Computed values

Compound; System; Method; Remark; Result
CO-precovered Ir(211) (9.1 CO per nm²) with adsorbed CO2; surface cell area 1.09 nm²; rev-vdW-DF2; -; "net adsorbate charge (Bader partitioning of the electron density) -0.01 e; Δφ on adsorption 0.03 eV; highest-frequency harmonic mode of the adsorbate 2352 1/cm"
adsorbed CH2 on Al-terminated Ni2Al3(10-11); -; rev-vdW-DF2; -; "net adsorbate charge (Bader partitioning of the electron density) -1.36 e; ΔΦ_ads at an area of 1.21 nm² per adsorbate 0.18 eV; highest-frequency harmonic mode of the adsorbate 2989 1/cm"
atomic Br adsorbed on Si-terminated Mo3Si(110) precovered with 20.7 Si per nm²; surface cell area 1.35 nm²; rev-vdW-DF2; "the surface itself rearranges; the layer rearranges into a lower form than its reference; an adsorbed state may be short-lived; the layer is metastable"; "net adsorbate charge (Bader partitioning of the electron density) -0.63 e; Δφ on adsorption 0.21 eV; highest-frequency harmonic mode of the adsorbate 184 1/cm"
atomic Cl adsorbed on δ-Ni2Si(100) (indexed with b < a < c, Ni termination) pre-dosed to 9.6 O per nm²; surface cell area 1.05 nm²; rev-vdW-DF2; "the surface itself rearranges; the layer rearranges into a lower form than its reference; may include a further rebuilding of the surface"; "net adsorbate charge (Bader partitioning of the electron density) -0.44 e; Δφ on adsorption -0.07 eV; highest-frequency harmonic mode of the adsorbate 297 1/cm"